DFT results

Q: What does HSE06 hybrid DFT give for Na2Pt(OH)6 (R-3)?
A: The computed min. direct gap is 4.42 eV and the bandgap calculated with spin–orbit coupling (SOC) is 4.27 eV.